crystal, case, functional, length of the new Si-Si bond in the product [Å]
Si(110) with each surface Si atom capped by one hydrogen atom, "reaction Si-H* + Si2Cl6 → Si-Si(SiCl3)Cl2* + HCl (ligand exchange on a hydrogen-ended surface; SiCl3 = trichlorosilyl), lateral cell size 1.25 nm²", r2SCAN+rVV10, 2.39